Calculated properties

- zircon lutetium orthovanadate, substitutional Zn on the vanadium site (Zn(V)), 1 out of 6: DFT-PBEsol total spin moment ms of the cell 3 μB, highest spin moment of any atom 0.509 μB
- SbS2, Bi substituting for S (next to 1 Sb) in a sheet, 1 in 20: HSE03 total spin moment ms of the cell 1 μB, highest spin moment of any atom 0.153 μB
- alpha-PbO2-type tin dioxide, substitutional Li on the Sn site (LiSn), 1 out of 16: HLE16 total spin moment ms of the cell 3 μB, highest spin moment of any atom 0.801 μB
- IrAsTe (P213), O substituting for As, 1 in 8: DFT-r2SCAN (remark: doubtful: the moment doesn't fit the electron count, so bands are partly filled on this k-mesh) total spin moment ms of the cell 0.778 μB, highest spin moment of any atom 0.168 μB
- Cd5B3O9F (Cm), neutral Cd vacancy (next to 2 F and 4 O), 36-atom cell: WC total spin moment ms of the cell 2.001 μB, highest spin moment of any atom 0.166 μB
- TlBr2I (P63/mmc), Te substituting for I, 1 in 8: DFT-PBEsol total spin moment ms of the cell 1.001 μB, highest spin moment of any atom 0.426 μB
- Ni3Se4O10Cl2 (C2/m), neutral Ni vacancy (VNi) (site 2 of 2), simulation box of 38 atoms: DFT-PBEsol (remark: not the ground state; doubtful: the cell isn't fully relaxed) total spin moment ms of the cell 8 μB, highest spin moment of any atom 1.505 μB
- YScN2 (yttrium scandium nitride) (C2), neutral Sc vacancy (VSc) (site 3 of 3), simulation box of 36 atoms: r2SCAN+D3(BJ)-ATM (remark: doubtful: the moment doesn't fit the electron count, so bands are partly filled on this k-mesh) total spin moment ms of the cell 1.889 μB, highest spin moment of any atom 0.354 μB
- indium titanate (Cmcm), neutral Ti vacancy (VTi), simulation box of 32 atoms: DFT-PBEsol total spin moment ms of the cell 2 μB, highest spin moment of any atom 0.574 μB
- LiNbO3-type zinc metatitanate (R3c), substitutional Gd on the Ti site (GdTi), 1 out of 8: DFT-r2SCAN total spin moment ms of the cell 6 μB, highest spin moment of any atom 6.776 μB
- YSc4AlN6 (yttrium scandium aluminum nitride) (P2/m), neutral Sc vacancy (VSc) (site 2 of 2), simulation box of 24 atoms: DFT-r2SCAN (remark: doubtful: the moment doesn't fit the electron count, so bands are partly filled on this k-mesh) total spin moment ms of the cell 1.975 μB, highest spin moment of any atom 0.498 μB
- In5GaN6 (indium gallium nitride) (P2), substitutional Zn on the In site (ZnIn) (site 2 of 3), 1 out of 10: vdW-DF (remark: doubtful) total spin moment ms of the cell 0.000 μB, highest spin moment of any atom 0.000 μB
- calcium tungstate (C2/c), substitutional Sb on the W site (SbW), 1 out of 4: WC total spin moment ms of the cell 1 μB, highest spin moment of any atom 0.123 μB
- Al6PAs3Sb2 (P3m1), neutral Al vacancy (VAl) (site 5 of 6), simulation box of 48 atoms: r2SCAN+D4 (remark: doubtful) total spin moment ms of the cell 0.333 μB, highest spin moment of any atom 0.070 μB
- LiF2H (R-3m), neutral H vacancy (VH), simulation box of 32 atoms: DFT-PBEsol total spin moment ms of the cell 1 μB, highest spin moment of any atom 0.460 μB
- 2H-molybdenum disulfide (P6_3/mmc), substitutional Y on the Mo site (YMo), 1 out of 8: PBEsol+SOC (remark: doubtful: the moment doesn't fit the electron count, so bands are partly filled on this k-mesh) total spin moment ms of the cell 2.063 μB, highest spin moment of any atom 0.404 μB, highest atom-resolved orbital moment mL in absolute value 0.032 μB